When tetragonal HfZrGe$_2$O$_8$ [I$\bar{4}$] is calculated with GGA-PBEsol, the excess enthalpy over a mechanical mixture of I41/a HfGeO$_4$ and I41/a ZrGeO$_4$ is 0.358 meV/atom.